{"compound": "CaAu2Cd", "space_group": "Fm-3m", "system": "(110) surface, 9.7 Å film", "method": "r2SCAN+D4", "remark": "doubtful: it includes the strain energy of another functional's geometry", "specific surface energy [J/m²]": 0.81}
{"compound": "ZrTiO4", "space_group": "I-4m2", "system": "(100) surface, 7.8 Å film", "method": "DFT (PBEsol)", "specific surface energy [J/m²]": 0.69}